DFT results

Q: What does r2SCAN+rVV10 give for the copper molybdenum selenide CuMo3Se4 (P-1, No. 2)?
A: The density ρ is 7.20 g/cm3, the energy relative to competing phases is 61 meV/atom, the cohesive energy per atom is 4.62 eV per atom and the total density of states (TDOS) at E_F is 0.58 per eV per atom.

Q: What does r2SCAN+rVV10 give for brownmillerite Sr2Fe2O5 (Ima2, No. 46)?
A: The density ρ is 5.07 g/cm3, the energy relative to competing phases is -17 meV/atom and the cohesive energy per atom is 5.55 eV per atom.

Task: estimate the r2SCAN+U result for Fe2CrO4 (P-4m2).
Answer: density ρ 5.02 g/cm3 and energy relative to competing phases 10 meV/atom

Q: What does DFT-PBE give for Mg6SiSb2Te (Cmmm, No. 65)?
A: The density ρ is 3.22 g/cm3, the energy relative to competing phases is 118 meV/atom and the cohesive energy per atom is 2.43 eV per atom.